Relaxed structures from a DFT study of O on Sb's site at the Ga core of the 90° Shockley partial in GaSb (F-43m)

They can include metastable forms and reference structures, such as a clean host or a free molecule. Learned potentials proposed many of the starting structures, and made any amorphous part.

The defect in the dipole's cell (Ga288OSb287, charge +1), relaxed in r2SCAN:
576
Lattice="21.2393 -21.3152 0.0118 23.7565 21.3152 -0.032 0 0 17.3492" pbc="T T T"
Sb 22.125 -18.213 0.008
Sb 16.972 -14.629 0.009
Ga 19.485 -13.75 0.012
Ga 26.958 -13.738 0.003
Sb 19.443 -11.087 0.009
Sb 26.92 -11.095 0
Ga 21.957 -10.216 0.005
Sb 21.987 -7.554 0.008
Sb 29.423 -7.575 -0.005
Ga 24.496 -6.666 0.004
Ga 31.911 -6.705 0.017
Ga 9.293 -6.616 0.012
Sb 31.966 -4.053 0.015
Sb 17.141 -3.982 0.014
Sb 24.621 -4.003 0.005
Ga 4.146 -3.101 0.031
Ga 19.689 -3.104 0.008
Ga 27.13 -3.101 -0.005
Sb 20.033 -0.458 0.004
Ga 8.583 0.324 0.019
Ga 1.246 0.446 0.021
Sb 22.866 3.104 0
Sb 38.347 3.079 0.003
Sb 15.529 3.243 0.005
Ga 25.388 4.011 -0.002
Ga 40.847 4.026 -0.011
Ga 18.008 4.06 0.004
Sb 33.095 6.621 0.021
Sb 18.066 6.691 0.007
Sb 25.499 6.666 0
Ga 28.019 7.547 0.004
Ga 20.549 7.566 -0.001
Ga 35.612 7.576 -0.025
Sb 13.112 10.175 -0.016
Sb 20.563 10.212 0.004
Sb 28.05 10.208 0.001
Ga 15.595 11.044 0.027
Ga 23.047 11.108 -0.004
Ga 30.563 11.102 0.015
Sb 22.993 13.764 -0.002
Sb 30.538 13.768 -0.009
Ga 18.038 14.575 -0.012
Ga 25.48 14.653 0.003
Sb 25.402 17.311 -0.022
Ga 20.387 18.188 -0.008
Sb 3.802 -0.452 0.08
Ga 33.076 3.924 0.068
Sb 15.569 13.681 0.069
Ga 34.464 -3.257 0.189
Ga 14.961 0.686 0.347
Sb 34.984 -0.675 0.695
Ga 12.677 0.667 1.362
Sb 37.622 -0.647 1.919
Sb 13.212 -3.864 1.994
Sb 11.881 3.151 2.026
Sb 28.197 -14.662 2.145
Sb 30.622 -11.114 2.143
Ga 13.158 -6.55 2.092
Ga 15.853 -3.037 2.137
Sb 31.109 -0.496 2.121
Ga 26.293 0.459 2.092
Ga 42.52 0.477 2.136
Ga 7.042 4.006 2.101
Ga 14.289 4.153 2.134
Sb 36.872 6.605 2.143
Ga 9.414 7.572 2.095
Ga 24.122 18.195 2.15
Sb 18.39 -18.187 2.177
Ga 20.883 -17.296 2.18
Sb 20.753 -14.644 2.176
Ga 15.652 -13.782 2.176
Ga 23.251 -13.772 2.168
Sb 15.639 -11.094 2.166
Sb 23.202 -11.114 2.169
Ga 33.117 -10.291 2.16
Ga 18.169 -10.206 2.177
Ga 25.693 -10.221 2.173
Ga 10.608 -10.147 2.19
Sb 33.104 -7.665 2.165
Sb 25.715 -7.567 2.172
Sb 10.616 -7.452 2.179
Sb 18.201 -7.533 2.181
Ga 20.737 -6.665 2.175
Ga 28.207 -6.682 2.162
Sb 5.453 -3.987 2.191
Sb 20.88 -4.001 2.191
Sb 28.308 -4.024 2.162
Ga 37.997 -3.264 2.171
Ga 30.799 -3.155 2.186
Ga 23.407 -3.099 2.171
Ga 7.953 -3.027 2.157
Sb 16.425 -0.427 2.241
Sb 23.745 -0.449 2.15
Ga 5.088 0.444 2.247
Ga 18.919 0.449 2.201
Sb 4.595 3.083 2.167
Sb 19.156 3.103 2.174
Sb 26.645 3.106 2.153
Ga 36.929 3.888 2.159
Ga 21.653 4.001 2.17
Ga 29.212 3.97 2.161
Sb 29.294 6.644 2.163
Sb 21.761 6.656 2.167
Sb 14.349 6.76 2.17
Ga 31.836 7.512 2.205
Ga 16.843 7.563 2.176
Ga 24.258 7.561 2.167
Sb 16.845 10.194 2.19
Sb 24.292 10.219 2.166
Sb 31.858 10.207 2.177
Ga 19.319 11.09 2.172
Ga 26.795 11.112 2.167
Sb 19.273 13.736 2.173
Sb 26.77 13.773 2.162
Ga 21.743 14.64 2.168
Ga 29.279 14.667 2.166
Sb 21.65 17.293 2.152
Sb 23.788 20.853 2.151
Ga 35.575 -6.813 2.277
Sb 34.288 3.022 2.29
Sb 35.555 -4.181 2.378
Sb 7.678 -0.376 2.4
Ga 33.551 0.453 2.612
Sb 12.684 -0.392 3.882
Ga 12.065 -2.982 4.226
Sb 41.23 -0.453 4.243
Ga 29.879 0.45 4.241
Ga 38.65 0.473 4.199
Ga 10.67 4.093 4.226
Sb 22.131 -18.209 4.35
Sb 24.485 -14.669 4.342
Sb 16.965 -14.641 4.341
Ga 19.481 -13.761 4.343
Ga 26.971 -13.804 4.335
Sb 26.911 -11.151 4.334
Sb 19.44 -11.1 4.341
Ga 29.386 -10.266 4.319
Ga 14.385 -10.152 4.329
Ga 21.955 -10.229 4.339
Sb 21.984 -7.568 4.338
Sb 29.377 -7.632 4.329
Sb 14.402 -7.459 4.301
Ga 31.873 -6.851 4.333
Ga 24.489 -6.669 4.336
Sb 31.879 -4.233 4.33
Sb 24.623 -4.012 4.33
Ga 19.623 -3.085 4.347
Ga 27.124 -3.113 4.327
Sb 27.394 -0.457 4.302
Ga 1.254 0.454 4.329
Sb 15.439 3.103 4.275
Sb 22.878 3.104 4.332
Sb 38.312 3.123 4.318
Sb 8.207 3.199 4.323
Ga 17.926 3.986 4.334
Ga 25.402 4.006 4.323
Ga 40.843 4.014 4.306
Sb 18.033 6.639 4.341
Sb 10.653 6.722 4.25
Sb 25.514 6.671 4.327
Ga 20.521 7.532 4.334
Ga 35.622 7.526 4.335
Ga 13.121 7.598 4.335
Ga 28.036 7.562 4.326
Sb 13.11 10.22 4.341
Sb 20.55 10.184 4.333
Sb 28.079 10.235 4.328
Ga 23.035 11.093 4.334
Ga 30.601 11.144 4.338
Sb 22.998 13.75 4.331
Sb 30.607 13.831 4.33
Ga 18.036 14.601 4.348
Ga 25.489 14.639 4.328
Sb 25.391 17.295 4.32
Ga 20.407 18.209 4.315
Ga 24.609 -17.316 4.352
Sb 11.87 -11.09 4.354
Ga 16.951 -6.606 4.351
Ga 9.371 -6.489 4.358
Sb 39.214 -4.066 4.362
Sb 17.04 -3.933 4.36
Sb 9.398 -3.785 4.36
Ga 4.125 -3.119 4.356
Sb 3.765 -0.465 4.354
Sb 20.007 -0.441 4.419
Ga 15.167 0.433 4.389
Ga 22.557 0.453 4.356
Sb 30.439 3.066 4.357
Sb 33.088 6.603 4.406
Ga 15.609 11.033 4.366
Sb 15.589 13.66 4.407
Ga 34.285 -3.284 4.542
Ga 33.057 3.907 4.466
Ga 8.802 0.636 4.693
Sb 33.802 -0.688 5.067
Ga 11.083 0.644 5.694
Sb 31.154 -0.669 6.262
Sb 37.665 -0.493 6.43
Ga 42.495 0.461 6.421
Sb 11.822 3.131 6.374
Ga 9.425 7.559 6.44
Sb 18.361 -18.199 6.513
Ga 20.863 -17.311 6.518
Sb 20.741 -14.655 6.516
Sb 28.196 -14.653 6.527
Ga 23.242 -13.785 6.518
Ga 15.699 -13.731 6.512
Sb 15.663 -11.06 6.498
Sb 23.191 -11.126 6.512
Sb 30.626 -11.118 6.486
Ga 33.108 -10.255 6.52
Ga 10.609 -10.152 6.525
Ga 18.19 -10.194 6.509
Ga 25.682 -10.239 6.498
Sb 25.697 -7.587 6.504
Sb 33.099 -7.629 6.53
Sb 10.618 -7.459 6.523
Sb 18.219 -7.531 6.505
Ga 20.751 -6.664 6.506
Ga 28.188 -6.72 6.5
Ga 13.157 -6.554 6.493
Sb 28.258 -4.075 6.503
Sb 5.43 -4.021 6.521
Sb 20.897 -4.006 6.49
Sb 13.203 -3.867 6.49
Ga 30.744 -3.271 6.48
Ga 37.955 -3.161 6.505
Ga 23.423 -3.104 6.496
Sb 23.769 -0.456 6.511
Ga 26.274 0.477 6.491
Sb 4.597 3.096 6.513
Sb 19.135 3.094 6.503
Sb 26.625 3.121 6.502
Ga 7.055 4.018 6.54
Ga 14.305 4.007 6.458
Ga 21.646 3.988 6.496
Ga 29.173 4.008 6.495
Ga 37.033 4.016 6.532
Sb 21.756 6.649 6.5
Sb 14.326 6.654 6.482
Sb 29.279 6.672 6.504
Sb 36.938 6.691 6.513
Ga 16.812 7.526 6.509
Ga 24.258 7.545 6.496
Ga 31.813 7.552 6.541
Sb 16.833 10.167 6.531
Sb 24.29 10.205 6.498
Sb 31.85 10.232 6.517
Ga 19.314 11.059 6.501
Ga 26.793 11.092 6.496
Sb 19.281 13.705 6.497
Sb 26.759 13.752 6.493
Ga 21.742 14.645 6.491
Ga 29.265 14.638 6.496
Sb 21.654 17.305 6.488
Ga 24.13 18.206 6.489
Sb 23.808 20.867 6.467
Ga 35.583 -6.8 6.58
Sb 35.562 -4.168 6.647
Ga 7.92 -3.06 6.598
Ga 15.808 -3.002 6.556
Sb 7.342 -0.449 6.627
Ga 4.861 0.438 6.565
Ga 18.701 0.453 6.577
Sb 34.52 3.074 6.636
Sb 16.1 -0.346 6.726
Ga 35.238 0.5 6.945
Sb 11.079 -0.418 8.205
Ga 30.146 0.455 8.544
Sb 39.195 -4.099 8.649
Sb 17.149 -3.983 8.643
Ga 11.682 -2.999 8.556
Sb 27.563 -0.458 8.594
Sb 41.379 -0.462 8.623
Ga 38.898 0.448 8.551
Sb 30.478 3.099 8.636
Ga 10.672 4.06 8.561
Sb 10.639 6.69 8.607
Ga 13.121 7.548 8.645
Sb 22.125 -18.214 8.691
Ga 24.609 -17.338 8.7
Sb 24.494 -14.677 8.688
Sb 16.972 -14.629 8.684
Ga 19.485 -13.75 8.687
Ga 26.959 -13.74 8.675
Sb 19.443 -11.087 8.682
Sb 26.92 -11.097 8.672
Sb 11.849 -11.024 8.73
Ga 14.392 -10.179 8.674
Ga 21.956 -10.215 8.68
Ga 29.408 -10.221 8.654
Sb 21.987 -7.554 8.679
Sb 29.423 -7.575 8.67
Sb 14.42 -7.503 8.652
Ga 24.496 -6.665 8.674
Ga 31.911 -6.705 8.691
Ga 9.297 -6.611 8.694
Ga 16.972 -6.643 8.683
Sb 31.965 -4.053 8.69
Sb 24.621 -4.003 8.673
Ga 4.151 -3.105 8.69
Ga 19.696 -3.104 8.664
Ga 27.129 -3.1 8.667
Sb 20.038 -0.457 8.669
Ga 1.237 0.444 8.718
Ga 22.549 0.459 8.654
Sb 8.269 3.031 8.693
Sb 22.867 3.106 8.669
Sb 38.347 3.079 8.679
Sb 15.536 3.253 8.666
Ga 33.076 3.924 8.745
Ga 25.389 4.012 8.669
Ga 40.846 4.026 8.664
Ga 18.015 4.066 8.671
Sb 33.095 6.622 8.699
Sb 18.068 6.695 8.677
Sb 25.5 6.668 8.671
Ga 28.02 7.548 8.675
Ga 20.552 7.569 8.67
Ga 35.612 7.576 8.686
Sb 13.113 10.176 8.656
Sb 20.564 10.213 8.674
Sb 28.052 10.21 8.671
Ga 15.596 11.044 8.698
Ga 23.048 11.108 8.664
Ga 30.565 11.106 8.685
Sb 15.569 13.681 8.74
Sb 22.994 13.764 8.659
Sb 30.541 13.771 8.678
Ga 18.038 14.575 8.656
Ga 25.481 14.653 8.65
Sb 25.405 17.309 8.663
Ga 20.387 18.187 8.651
Sb 3.791 -0.458 8.789
Ga 8.595 0.324 8.814
Sb 9.195 -3.97 8.888
Ga 34.463 -3.257 8.863
Ga 14.998 0.692 8.986
Sb 34.984 -0.675 9.368
Ga 12.709 0.691 9.953
Sb 13.337 -3.864 10.59
Sb 37.622 -0.65 10.591
Sb 11.897 3.157 10.693
Sb 28.191 -14.643 10.828
Ga 23.251 -13.77 10.849
Sb 15.647 -11.096 10.845
Sb 23.203 -11.113 10.845
Sb 30.623 -11.112 10.818
Ga 33.119 -10.291 10.833
Ga 25.692 -10.216 10.844
Sb 33.106 -7.665 10.839
Sb 25.715 -7.563 10.843
Ga 28.208 -6.681 10.836
Ga 13.147 -6.543 10.796
Sb 28.307 -4.023 10.837
Ga 37.999 -3.267 10.84
Ga 23.412 -3.096 10.839
Ga 15.968 -3.013 10.797
Sb 31.108 -0.496 10.796
Sb 23.748 -0.445 10.822
Ga 26.296 0.462 10.766
Ga 42.505 0.476 10.812
Sb 19.168 3.115 10.844
Sb 26.647 3.11 10.826
Ga 36.93 3.88 10.841
Ga 7.034 4.033 10.801
Ga 21.662 4.004 10.841
Ga 29.216 3.976 10.835
Ga 14.302 4.163 10.796
Sb 36.879 6.596 10.832
Sb 21.761 6.657 10.84
Sb 29.297 6.653 10.837
Sb 14.352 6.768 10.839
Ga 9.415 7.574 10.771
Ga 16.848 7.567 10.846
Ga 24.257 7.555 10.839
Sb 24.281 10.21 10.839
Ga 19.319 11.089 10.843
Ga 26.781 11.094 10.835
Sb 19.269 13.734 10.842
Sb 26.716 13.748 10.825
Ga 21.74 14.635 10.832
Ga 29.203 14.642 10.823
Sb 21.625 17.287 10.818
Ga 24.089 18.19 10.812
Sb 23.764 20.848 10.832
Sb 18.386 -18.188 10.852
Ga 20.879 -17.296 10.856
Sb 20.753 -14.644 10.851
Ga 15.657 -13.784 10.854
Ga 18.176 -10.207 10.855
Ga 10.58 -10.048 10.921
Sb 18.216 -7.533 10.859
Sb 10.541 -7.288 10.949
Ga 35.578 -6.814 10.95
Ga 20.748 -6.661 10.85
Sb 5.38 -4.024 10.906
Sb 20.887 -3.997 10.854
Ga 30.799 -3.155 10.862
Sb 16.454 -0.393 10.906
Ga 18.949 0.463 10.871
Sb 4.615 3.043 10.854
Ga 31.841 7.523 10.881
Sb 16.845 10.197 10.861
Sb 31.858 10.226 10.854
Sb 35.556 -4.182 11.05
Ga 5.125 0.381 10.964
Sb 34.288 3.02 10.966
Sb 7.74 -0.52 11.198
Ga 7.928 -3.288 11.34
Ga 33.552 0.451 11.287
Sb 12.772 -0.219 12.537
Ga 12.879 -2.772 12.888
Sb 41.22 -0.458 12.919
Ga 29.879 0.452 12.916
Ga 38.645 0.463 12.874
Ga 10.688 4.098 12.899
Sb 10.659 6.726 12.924
Sb 22.131 -18.207 13.023
Ga 24.618 -17.335 13.024
Sb 24.487 -14.681 13.016
Sb 16.969 -14.644 13.016
Ga 19.484 -13.762 13.017
Ga 26.96 -13.783 13.01
Sb 11.869 -11.062 13.029
Sb 19.447 -11.101 13.016
Sb 26.907 -11.136 13.008
Ga 29.387 -10.264 12.994
Ga 21.959 -10.224 13.013
Ga 14.392 -10.149 13.004
Sb 21.992 -7.563 13.013
Sb 29.378 -7.63 13.004
Sb 14.418 -7.454 12.976
Ga 31.875 -6.852 13.008
Ga 24.495 -6.665 13.01
Ga 16.971 -6.601 13.026
Ga 9.062 -6.117 13.038
Sb 31.881 -4.234 13.005
Sb 39.207 -4.069 13.036
Sb 24.62 -4.008 13.005
Sb 17.093 -3.926 13.036
Ga 4.018 -3.16 13.027
Ga 19.665 -3.077 13.023
Ga 27.122 -3.11 13.002
Sb 3.728 -0.498 13.029
Sb 27.394 -0.454 12.977
Ga 1.233 0.457 13.002
Ga 22.567 0.457 13.031
Sb 22.883 3.108 13.008
Sb 30.44 3.07 13.032
Sb 38.315 3.111 12.993
Sb 8.222 3.215 13
Sb 15.477 3.173 12.952
Ga 17.965 4.017 13.01
Ga 25.407 4.009 12.998
Ga 40.841 4.011 12.981
Sb 18.043 6.66 13.016
Sb 25.515 6.673 13.002
Ga 20.53 7.54 13.008
Ga 35.619 7.537 13.01
Ga 13.127 7.601 13.009
Ga 28.037 7.565 13.001
Sb 13.112 10.222 13.015
Sb 20.546 10.187 13.008
Sb 28.068 10.239 13.002
Ga 15.611 11.033 13.041
Ga 23.028 11.086 13.009
Ga 30.595 11.14 13.012
Sb 22.973 13.739 13.005
Sb 30.493 13.835 13.004
Ga 18.039 14.599 13.022
Ga 25.457 14.622 13.001
Sb 25.305 17.273 12.995
Ga 20.397 18.205 12.989
O 8.519 -4.169 13.052
Sb 20.018 -0.431 13.096
Ga 15.267 0.53 13.067
Ga 33.058 3.909 13.141
Sb 33.09 6.609 13.08
Sb 15.591 13.66 13.082
Ga 34.289 -3.287 13.217
Ga 8.827 0.664 13.376
Sb 33.804 -0.691 13.742
Ga 11.093 0.652 14.408
Ga 7.87 -3.346 14.791
Sb 31.154 -0.669 14.936
Sb 11.844 3.143 15.049
Ga 10.578 -10.055 15.144
Sb 10.538 -7.295 15.103
Ga 13.142 -6.549 15.139
Sb 37.664 -0.496 15.109
Ga 42.484 0.46 15.095
Ga 14.322 4.022 15.147
Ga 9.429 7.559 15.115
Sb 23.791 20.865 15.139
Sb 18.359 -18.2 15.187
Ga 20.859 -17.311 15.19
Sb 20.741 -14.655 15.191
Sb 28.19 -14.628 15.194
Ga 23.242 -13.784 15.186
Ga 15.704 -13.733 15.183
Sb 15.671 -11.062 15.169
Sb 23.192 -11.125 15.185
Sb 30.628 -11.117 15.16
Ga 33.11 -10.255 15.196
Ga 18.197 -10.196 15.181
Ga 25.681 -10.234 15.176
Sb 25.698 -7.582 15.181
Sb 33.101 -7.629 15.205
Sb 18.233 -7.532 15.177
Ga 20.762 -6.661 15.181
Ga 28.189 -6.718 15.175
Sb 5.332 -4.068 15.162
Sb 28.257 -4.074 15.178
Sb 20.901 -4.003 15.18
Sb 13.31 -3.859 15.224
Ga 30.744 -3.271 15.154
Ga 37.957 -3.163 15.185
Ga 23.426 -3.102 15.179
Ga 15.909 -2.972 15.244
Sb 7.385 -0.621 15.183
Sb 23.771 -0.454 15.19
Ga 4.916 0.388 15.194
Ga 26.275 0.48 15.168
Sb 4.614 3.063 15.173
Sb 19.142 3.102 15.184
Sb 26.627 3.124 15.179
Ga 21.651 3.988 15.174
Ga 29.175 4.014 15.171
Ga 37.036 4.008 15.2
Ga 7.045 4.053 15.189
Sb 21.753 6.646 15.177
Sb 14.33 6.665 15.161
Sb 29.281 6.68 15.18
Sb 36.945 6.682 15.174
Ga 16.817 7.531 15.188
Ga 24.254 7.536 15.173
Ga 31.818 7.561 15.214
Sb 16.833 10.17 15.209
Sb 24.274 10.192 15.175
Sb 31.848 10.25 15.189
Ga 19.314 11.059 15.18
Ga 26.775 11.069 15.176
Sb 19.279 13.704 15.177
Sb 26.698 13.722 15.179
Ga 21.739 14.642 15.176
Ga 29.183 14.605 15.188
Sb 21.628 17.3 15.17
Ga 24.095 18.204 15.174
Ga 35.586 -6.802 15.256
Sb 35.563 -4.17 15.325
Ga 18.714 0.464 15.257
Sb 34.521 3.073 15.31
Sb 16.11 -0.314 15.416
Ga 35.238 0.498 15.62
Sb 11.097 -0.411 16.899
Sb 9.188 -3.973 17.181
Ga 11.689 -2.997 17.218
Ga 38.899 0.448 17.229
Ga 30.146 0.455 17.218
Ga 10.672 4.052 17.232
Ga 24.609 -17.337 17.347
Sb 11.848 -11.023 17.333
Ga 14.391 -10.179 17.335
Ga 29.409 -10.221 17.328
Sb 14.42 -7.502 17.3
Ga 16.972 -6.643 17.34
Sb 39.195 -4.099 17.333
Sb 27.563 -0.458 17.27
Sb 41.38 -0.461 17.303
Ga 22.545 0.458 17.334
Sb 8.261 3.03 17.3
Sb 30.478 3.099 17.311
Sb 10.639 6.685 17.282
Ga 13.12 7.547 17.326
Sb 24.495 -14.676 17.351
